Computed values

Formula	Symmetry	Case	Theory	Result
ZnNi₂In	Pmm2	fixed ZnPt₂In cell	HSE06	lowest optical-branch frequency at the BZ center (negative for an imaginary mode) 40.32 1/cm
AgSc3As2Se2	P-4m2	-	r2SCAN	lowest optical-branch frequency at the BZ center (negative for an imaginary mode) 25.89 1/cm; average high-frequency dielectric constant 7.072; n_∞ (orientational average) 2.659